Calculated properties

orthorhombic Mg<sub>2</sub>ZrIr<sub>3</sub> (Cmmm), (0 1 0) facet, 13.4 Å thick; r2SCAN+SOC; surface energy per unit area 2.3 J m⁻²
ZrRhIn (Amm2); DFT (r2SCAN); a-axis lattice constant 3.034 Å; unit cell dimension b 4.631 Å; c lattice constant 7.996 Å; crystallographic density D<sub>x</sub> 9.133 g/cm3; mean nearest-neighbour distance 2.791 Å; mean In–neighbor distance (3 nearest neighbors) 2.670 Å